We ran PBEsol on polar orthorhombic (Pca2_1) HfO₂, Ta on 12.5% of cation sites, compensating cation vacancies on 3.12% of cation sites (zero stress, one Hf₂₇Ta₄O₆₄ SQS supercell, best unconstrained minimum-energy path found for switching 32 f.u.) (remark: not checked against measurements) and found that its switching barrier is 49.3 meV per formula unit.
We ran CCSD(T)//ωB97X-D3(BJ) on I atom loss from gaseous YI₃ to form YI₂ (remark: not checked against measurements) and found that its bond dissociation energy at 0 K is 3.86 eV.
When the reaction [C5HF6O2]* + Mo(CO)6 → [C5HF6O2]Mo(CO)5* + CO at a full inhibitor layer of hexafluoroacetylacetone (enol) (bound by Hhfac → C5HO2F6* + ½ H2; 2.0 per nm²) on bare W(110) (1.48 nm² cell, gas at 10 Pa) is calculated with transition-state theory on r2SCAN+rVV10 (remark: not checked against measurements; from a constrained structure, not a true saddle; other bonds change too; the top may be a constrained point on the way into the layer; with estimated vibrations), the log10 of the net rate per site in s⁻¹, ignoring competing reactions (150 °C) is -2.2, the log10 of the net rate per site in s⁻¹, ignoring competing reactions (250 °C) is -2.2 and the log10 of the net rate per site in s⁻¹, ignoring competing reactions (350 °C) is -2.2.
When the reaction Ti(CH3CH(CH3)O)* → Ti* + CH3CH(CH3)O* on Al-terminated Al3Ti(110) is calculated with RPBE//rev-vdW-DF2 (remark: this method puts whole depositions too far uphill), the reaction energy (each species adsorbed separately) is 0.97 eV.